1. BF₆NaRb₂ (Fm-3m): r²SCAN0 computed least direct gap 10.49 eV, density 4.17 g/cm³, energy above competing phases 322 meV/atom
2. Hg₂S (Pnma): HSE06 computed least direct gap 1.14 eV
3. K2MgH4 (I4/mmm): HSE06 computed least direct gap 2.41 eV
4. Be₃F₃O₃Sc (R3): HSE06 computed least direct gap 7.27 eV, density 3.15 g/cm³, energy above competing phases 160 meV/atom